formula	functional	remark	bond dissociation enthalpy, ΔH_298 [kJ mol⁻¹]
gas-phase reaction W(NEtMe)5 → W(NEtMe)4 + NEtMe	r2SCAN-D4//PBE0-D3(BJ)	not checked against measurements	185.1